- the aqueous cleavage of the In-O bond of InF2(H2O)-OIn(OH)2(H2O) (a cluster model of In2O3) by water, 3 further explicit waters, in pure water, hydrolysis: r2SCAN-D4/SMD//B3LYP-D4 (remark: this method missed its lab check; the change with temperature is unreliable; the metal has fewer neighbors than in many solids, so may react far more easily than its film; the metal may hold too few waters; ωB97M-V's barriers on metals are below measured ones; forms with a further bridge, which can be much lower, were left out) common logarithm of the transition-state theory (TST) rate per bond per second in pure water at 80 °C 5.8, common logarithm of the transition-state theory (TST) rate per bond per second in pure water at 160 °C 7.0
- gaseous SnCl2(NHMe2): PBE0-D3(BJ) magnitude of the dipole moment 5.95 D, orbital energy of the HOMO -7.05 eV, theoretical H-L gap 5.85 eV, zero-point vibrational energy 256.4 kJ mol⁻¹, entropy at 298 K and standard pressure 413 J/(mol K), harmonic wavenumber of the strongest infrared band 304 cm-1